First-principles data

formula; space group; case; theory; remark; result
Ge2N2O; Cmc2_1; -; r²SCAN; -; longest distance from Ge to its first shell of neighbours 1.832 Å
GeTe2; Fdd2; +3% biaxial strain in the (001) plane; r²SCAN; -; "longest distance from Ge to its first shell of neighbours 2.626 Å; strain normal to the (001) plane -2.447 %"
SnGeO4; Cmmm; -; r²SCAN; -; longest distance from Ge to its first shell of neighbours 1.941 Å
monoclinic Cu2GeS3; -; +1.5% isotropic strain within the (001) plane; r²SCAN; -; "longest distance from Ge to its first shell of neighbours 2.351 Å; strain normal to the (001) plane -0.976 %"
Si6CSn2Ge3; C2; +1.6% isotropic strain within the (001) plane; r²SCAN; -; "longest distance from Ge to its first shell of neighbours 2.530 Å; strain normal to the (001) plane -0.896 %"
Sn2Ge3S2Te3; Cm; +1% [100] uniaxial strain; HSE; doubtful: two programs disagree under PBEsol; longest distance from Ge to its first shell of neighbours 3.352 Å
Sn3SiGe4; Cm; under an applied pressure of 1 GPa; r²SCAN; -; "longest distance from Ge to its first shell of neighbours 2.643 Å; change in volume -1.665 %"
Ba4SiGeO8; Pmn2_1; under an applied pressure of 16 GPa; HSE; -; "longest distance from Ge to its first shell of neighbours 1.733 Å; change in volume -14.47 %"